{"compound": "MgCu2SiTe3S", "space_group": "Cm", "method": "r2SCAN+rVV10", "mean phonon frequency ⟨ω⟩ for Cu atoms [cm⁻¹]": 121, "mean phonon frequency ⟨ω⟩ for Mg atoms [cm⁻¹]": 226, "mean phonon frequency ⟨ω⟩ for Si atoms [cm⁻¹]": 328, "mean phonon frequency ⟨ω⟩ for Te atoms [cm⁻¹]": 114, "mean phonon frequency ⟨ω⟩ for S atoms [cm⁻¹]": 261}
{"compound": "ZrW2O8 (zirconium tungstate)", "space_group": "Pmn2_1", "method": "HSE06", "optical permittivity ε_opt": 3.14, "refractive index (RI)": 1.77, "birefringence": 0.032, "electronic zero-frequency reflectivity R(0)": 0.077, "electronic part of the polarisability (αel) [Å³ per formula unit]": 19.8}
{"compound": "TaLi2O3", "space_group": "C2/m", "method": "r²SCAN", "frequency ω of the strongest infrared-active mode [cm⁻¹]": 258, "infrared intensity IIR of the strongest IR-active phonon [km/mol]": 474, "infrared intensity sum [km/mol]": 4416, "highest infrared-active longitudinal optical mode frequency [cm⁻¹]": 739}
{"compound": "rock-salt ScN", "space_group": "Fm-3m", "method": "r²SCAN", "root-mean-square displacement of Sc along one axis at 298 K [angstrom]": 0.056, "root-mean-square displacement of N along one axis at 298 K [angstrom]": 0.061}
{"compound": "ZnLaAsO", "space_group": "R-3m", "method": "r²SCAN", "remark": "without LO-TO splitting", "highest-frequency Γ mode without LO–TO splitting [cm⁻¹]": 408}
{"compound": "AlGaZnTeSe3", "space_group": "P1", "method": "r2SCAN and r2SCAN+rVV10", "remark": "signs depend on the cell's orientation", "Pockels coefficient r51 [pm/V]": 0.52, "Pockels coefficient r42 [pm/V]": -0.51, "Pockels coefficient r31 [pm/V]": -0.49, "Pockels coefficient r22 [pm/V]": -0.32, "Pockels coefficient r62 [pm/V]": -0.18, "Pockels coefficient r21 [pm/V]": -0.16}
{"compound": "TbLiO2", "space_group": "Pnma", "system": "mobile electrons", "method": "r2SCAN with spin–orbit coupling", "Seebeck coefficient at 600 K and a carrier concentration of 1e+18 cm⁻³ [μV K⁻¹]": -662, "Seebeck coefficient at 600 K and a carrier concentration of 1e+19 cm⁻³ [μV K⁻¹]": -464, "Seebeck coefficient at 600 K and a carrier concentration of 1e+20 cm⁻³ [μV K⁻¹]": -273, "Seebeck coefficient at 600 K and a carrier concentration of 1e+21 cm⁻³ [μV K⁻¹]": -112}
{"compound": "mitrofanovite Pt3Te4", "method": "PBEsol with spin–orbit coupling", "superconducting Tc for a Coulomb pseudopotential of 0.10 [K]": 0.00, "superconducting Tc for a Coulomb pseudopotential of 0.16 [K]": 0.00}
{"compound": "ordered Mg0.25Hg0.75Te", "space_group": "I-42m", "method": "r2SCAN+rVV10", "atomic volume [Å³ per atom]": 34.4}
{"compound": "FeTeO3F", "space_group": "P2_1/c", "method": "r2SCAN+U", "root-mean-square displacement of Fe along one axis at 298 K [angstrom]": 0.079, "root-mean-square displacement of Te along one axis at 298 K [angstrom]": 0.078, "root-mean-square displacement of O along one axis at 298 K [angstrom]": 0.100, "root-mean-square displacement of F along one axis at 298 K [angstrom]": 0.099}
{"compound": "Li2Nb4O11", "space_group": "C2/m", "method": "r2SCAN+rVV10", "remark": "has imaginary modes; without LO-TO splitting", "highest-frequency Γ mode without LO–TO splitting [cm⁻¹]": 962}
{"compound": "Rh3P2", "space_group": "P-4m2", "method": "r²SCAN", "remark": "has imaginary modes", "lowest phonon frequency ω_min (imaginary shown as negative) [cm⁻¹]": -51, "largest phonon frequency in the Brillouin zone [cm⁻¹]": 413}